Calculated properties

Formula & Space group & System & Method & Result \\
\hline
Nb₂VSi₂ (niobium vanadium silicide) & #127 & neutral niobium vacancy (Vac_Nb), periodic cell with 30 atoms & optB88-vdW & DOS within ~0.4 eV of EF 0.625 states/eV per atom \\
wurtzite AlP & #186 & (112̄0) face, 7.7 Å thick film & HSE06@PBE & conduction band minimum below the vacuum level 3.58 eV \\
BaAu₂Si (barium gold silicide) & #141 & (110) face, 9.4 Å thick film & MS-B86bl & calculated E_gap 0.00 eV \\
HfAuN (hafnium gold nitride) & #59 & (100) face, 9.2 Å thick film & LDA & DOS within ~0.2 eV of EF 0.225 states/eV per atom \\